First-principles data

Task: estimate the r2SCAN-D4//PBE0-D3(BJ) result for the gas-phase reaction Hf(NHMe)4 → Hf(NHMe)3 + NHMe (remark: not checked against measurements).
Answer: bond dissociation enthalpy at 298 K 381.4 kJ/mol

Task: estimate the r2SCAN on HSE06 geometries result for Sb on the Al site in α-Al₂O₃ in R3̄c, no. 167 (-1 charge state, S = 1/2, symmetry close to C3).
Answer: N↑ − N↓ summed over all Al atoms 0.04 electrons, N↑ − N↓ summed over all O atoms 0.43 electrons and N↑ − N↓ summed over all Sb atoms 0.54 electrons